Calculated properties

We ran r2SCAN+rVV10 on TlSnBrF2 in P21/m and found that its m*_DOS (electrons) is 0.95 mₑ, its electron effective density of states (Nc) at 300 K is 2.3e+19 cm^-3, its energy of the next conduction band above the lowest one is 0.00 eV, its valence-band hole effective mass is 1.3 mₑ, its hole DOS mass mdh is 2.3 mₑ and its VB effective density of states at 300 K is 8.9e+19 cm^-3.
We ran r2SCAN+U on Rb4U3O10 in Cmmm and found that its m*_DOS (electrons) is 28 mₑ, its electron effective density of states (Nc) at 300 K is 3.6e+21 cm^-3, its energy separation to the next conduction band of the same spin is 0.00 eV, its energy of the opposite-spin conduction band minimum above the CBM is 0.03 eV, its hole DOS mass mdh is 23 mₑ and its VB effective density of states at 300 K is 2.8e+21 cm^-3.